formula, functional, shortest bond from adsorbate C to surface Ru [Å], longest C-C bond length within the adsorbate [Å]
cyclo[C(CC)CCHCCHCH](ads) on Ru(10-11), rev-vdW-DF2, 2.03, 1.49